Simulation summary

A 2D sheet of monoclinic indium gallium selenide (In3GaSe4) in Pm (thickness 1 layer) was studied in PBE0@PBE (remark: doubtful), where its electron affinity equals 3.84 eV.
A 2D sheet of orthorhombic CrI2 (number of layers: 4) was studied in r²SCAN+rVV10, where its magnetization M equals 1.33 μ_B/atom.
Within GGA-PBE, monoclinic tin silicide (Sn3Si) in Cm is found to have a DOS within ~0.4 eV of E_F of 0.112 states/eV per atom.
Within PBE+D3(BJ), trigonal TiHfSSe3 in P3m1 is found to have a DOS within ~0.4 eV of E_F of 0.237 states/eV per atom.